Simulation summary

Calculations on ordered Mg0.5Hg0.5Se5 in C2/m with DFT (PBE) (remark: doubtful: it includes the strain energy of another functional's geometry) yield an E_f of -0.05 eV/atom.